Computed values

rev-vdW-DF2 predicts that RhH(PF3)4* → Rh(PF3)4* + H* on Rh(111) precovered with 7.6 O/nm² (1.57 nm² cell) (remark: this method missed its lab check on clean surfaces' barriers; an adsorbed state may be short-lived; it may split as it lands; the layer has a lower arrangement that the search missed; the search may have missed a lower arrangement of the layer) has an activation barrier relative to the adsorbed reactant of 0.93 eV.
HSE06+D3(BJ) gives an O vacancy near the interface of amorphous HfO2 on single-layer WS2 (4.3 Å into the amorphous HfO2 from interface 2, at a site bonded to 4 Hf) (remark: one site in one model; includes a wider rearrangement of the stack; not converged with the cell's size; a lower structure may be missing; this method missed its lab check) an effective Hubbard correlation energy U of the defect at charge +1 of -0.44 eV.
r²SCAN+rVV10 predicts that the ligand transfer F* + SiCl4 → Cl* + SiFCl3, which hands Cl to a top Mg atom (originally bonded to 5 F) on (110)-oriented MgF2 surface (1.58 nm² cell) (remark: not checked against measurements; the ligand ends on another atom) has an E(separated products) − E(most strongly bound state found) of 0.94 eV.
HSE06 predicts that Mn on Ga's site next to S on N's site in wurtzite GaN (P63mc) (charge 0, spin 5/2, about Cs symmetry, nucleus: S with 3 Ga at 2.23 to 2.25 Å and 1 Mn at 2.33 Å, part of the defect, 2.33 Å from the atom with the most spin) has a quadrupole coupling constant (QCC) eQV_zz/h for sulfur-33 of 7.87 MHz, an asymmetry parameter of the electric-field-gradient (EFG) tensor of 0.05, a ∫(ρ↑ − ρ↓) dV over the atom's Voronoi cell of 0.071 electrons, a PAW-sphere s spin population of the atom of 0.005 electrons, a p-orbital spin population in the atom's PAW sphere of 0.015 electrons and a d-projected spin magnetization within the atom's PAW sphere of 0.010 electrons.
RPBE predicts that Fe/Cu(110) (single adatom) (remark: the same calculation in r2SCAN+rVV10 missed its lab check on barriers; the adatom is metastable, as it's lower once it enters or rearranges the surface) has a ΔE_hop, second easiest direction of 1.323 eV and an exchange-mechanism migration barrier of the adatom at the surface of 0.324 eV.
HSE06 predicts that Cr on Zn's site in zinc-blende ZnS (F-43m) (net spin 3 μB at charge +1 and 4 μB at charge 0) (remark: such barriers missed their lab check, and real ones can be far lower) has a Marcus barrier for conduction-band electron capture by the +1 charge state of 2.25 eV, a classical h⁺ capture barrier (CCD curve crossing, q_initial = 0) of 0.10 eV and an Eb (Marcus), hole capture, q = 0 of 0.08 eV.
LDA on r²SCAN+rVV10 geometries gives an unsupported (-111) nanosheet comprising 6 cationic layers of m-ZrO2 (P21/c) (bare, doped with 2 Sm for Zr and 1 O vacancy per 44 Å² cell, dopants in the outermost cation layer) (remark: not checked against measurements) a Sm incorporation energy from bixbyite Sm2O3 with monoclinic ZrO2 formed of -0.506 eV per Sm and a change in the vacuum level difference across the slab relative to the undoped slab (surface closer to the dopants minus surface farther away) of -1.13 eV.
BEEF-vdW on rev-vdW-DF2 geometries predicts that an ordered monolayer of the thiol C12H10S (R-SH → RS* + ½ H2, R = biphenyl-4-yl) on bare (111)-oriented aluminum surface (4.84 molecules per nm², 2 per cell) (remark: not checked against measurements; a thicker slab binds a little more weakly) has a grafting energy per molecule from the vapour onto the ungrafted surface (favourable when negative) of -1.13 eV.